First-principles data

## Cd₂K₂STeSe (Cm, No. 8)
DFT (PBEsol) results
remark: doubtful
⟨ε∞⟩: 5.723
direction-averaged n(0): 2.392

## Ga₃Ir₃TiHf₂Ca₃ (Imm2, No. 44)
DFT (PBEsol) results
electron band mass: 0.90 m₀